formula, space group, functional, remark, mixing enthalpy with respect to Fm-3m NaCl and Fm-3m NaF [meV per atom]
Na4Cl3F, Pm-3m, BLYP, doubtful: the cell and its end members may not have kept one structure, 81.37